We ran TASK on yuanjiangite (AuSn) ([0001] axis strained uniaxially by +1.5%) and found that its density of states within about 0.2 eV of the Fermi energy is 0.297 states/eV per atom and its average v_F is 12.99 10⁵ m/s. When ScBiO₄ in #65 (at a pressure of 2 GPa) is calculated with DFT-HSE06, the calculated electronic band gap is 2.00 eV. When Au6InSn in Fmmm is calculated with DFT-r2SCAN, the volume per atom is 19.2 Å^3/atom. We ran r2SCAN+rVV10 on BaIrPtO6 in P312 (+1% biaxial strain in the (0001) plane) (remark: doubtful: the gap is so narrow that the bands may be crossed or inverted) and found that its calculated electronic band gap is 0.13 eV. When quaternary Heusler CrFeCoGe in #216 (biaxially strained by -1.6% in the (001) plane) is calculated with DFT-PBEsol, the density of states within about 0.2 eV of the Fermi energy is 0.748 states/eV per atom, the average v_F is 1.316 10⁵ m/s, the spin polarization around the Fermi energy is 97.97 %, the maximum local spin moment is 1.686 μB, the MAE (positive for easy axis) is 0.026 meV/atom and the magnetocrystalline anisotropy energy per unit volume (positive values favor an easy axis) is 0.370 MJ/m³. We ran LMBJ on CaWO₄ (calcium wolframate) in #88 and found that its calculated direct gap E_g,dir is 5.229 eV. We ran EAM (force field) on Au₃Cu₇ in #12 and found that its B_0 is 110 GPa. When RuPd₃Co₂ in #156 is calculated with PET-OMat-S (machine-learned potential) (remark: without LO-TO splitting), the highest optical phonon frequency at Γ is 249 cm^-1. When Hf2ZrNi4Ge2Si2 in Immm is calculated with BEEF-vdW, the volume per atom is 14.7 Å^3/atom. When CaPdBN in #129 is calculated with DFT-r2SCAN, the calculated electronic band gap is 0.00 eV. We ran TM on γ''-NbNi₃ (biaxially strained by +0.75% in the (001) plane) and found that its density of states within about 0.2 eV of the Fermi energy is 0.427 states/eV per atom and its average v_F is 3.956 10⁵ m/s. We ran SCAN+rVV10 on PbMgPF in P4/nmm and found that its formation energy from the elements is -1.17 eV atom⁻¹. We ran DFT-HSE06 on Na2SiS3 in Cmc21 and found that its formation energy from the elements is -1.09 eV atom⁻¹. We ran DFT-HSE06 on ordered Zr₀.₇₅Ti₀.₂₅Se₂ in #71 and found that its volume per atom is 25.5 Å^3/atom. We ran rMS-RPBEl on CaCu3Si2 in P6/mmm and found that its density of states within about 0.2 eV of the Fermi energy is 0.353 states/eV per atom. When half-Heusler ZrPdPb is calculated with DFT-PBEsol, the lowest optical-branch frequency at the BZ center (negative for an imaginary mode) is 148.7 cm^-1 and the birefringence Δn (n_e − n_o) is 0.000. We ran optB86b-vdW on CoPtNi₂Si₄ in #38 (Amm2 chemical order, 50% hetero-pairs) (remark: doubtful: it includes the strain energy of another functional's geometry) and found that its formation energy from the elements is -0.33 eV atom⁻¹. When InGeP in #156 (biaxially strained by -1.5% in the (0001) plane) is calculated with PBEsol+D3(BJ), the calculated direct gap E_g,dir is 0.279 eV. When LaIrPd in #74 is calculated with DFT-r2SCAN, the formation energy from the elements is -0.76 eV atom⁻¹. When Co₃IrNi₂ in #10 is calculated with DFT-PBEsol, the formation energy from the elements is 0.04 eV atom⁻¹. We ran SCAN+rVV10 on VPt3Se6Te2 in P3m1 (+2% uniaxial strain along [11-20]) (remark: doubtful: the cells may differ in a second way, such as a distortion that only some of them made, so their differences needn't come from the stated change) and found that its density of states within about 0.4 eV of the Fermi energy is 0.320 states/eV per atom. When CsRbK2Sr4Bi4 in I4mm (-1.6% biaxial strain in the (001) plane) is calculated with DFT-PBEsol, the median optical transition energy is 2.870 eV, the energy difference ΔE with respect to the unstrained lattice is 1.735 meV/atom and the half-trace of the in-plane stress tensor (compression negative) is -0.368 GPa. When Ti₄Ru₆Bi₂SbAs in #8 (biaxially strained by -2% in the (001) plane) is calculated with DFT-r2SCAN, the volume per atom is 16.6 Å^3/atom. We ran DFT-HSE06 on CsRb₃Gd₄Se₈ in #166 and found that its formation energy from the elements is -1.92 eV atom⁻¹.